F atom loss from gaseous TaF3 to form TaF2
functional: CCSD(T)//ωB97X-D3(BJ)
remark: not checked against measurements; a ground state's spin is unsure
bond dissociation energy at 0 K: 6.60 eV